Simulation summary

Calculations on oxygen on the nitrogen site near the SiO2/Si3N4 interface (d = 0.5 Å from interface 2 into a-Si3N4, local coordination 3 × Si) with TASK (remark: one site in one model; shallow levels aren't counted) yield a stable charge with the Fermi level at the VBM of amorphous Si3N4 of 1 e and a stable charge with the Fermi level at the CBM of amorphous Si3N4 of -1 e.